First-principles data

A surface Cu atom (bonded to 9 Cu, and to Cd of the adsorbate; level with the adsorbate-free surface's top heavy atom; one of 3 alike) beside reacted CdMe2 (split into CH3Cd (on Cu) and CH3 (on Cu)) on clean Cu(111) (coverage 1.14 per nm²) was studied in RPBE ΔSCF on r2SCAN+rVV10 geometries (remark: its lab check passed, but had no case like this; other products may be lower), where its Cu 2p3/2 core-level binding energy (CLBE, Fermi-level reference, aligned to one measured peak) equals 932.71 eV and its ΔEB(Cu 2p3/2) relative to the substrate line equals -0.10 eV.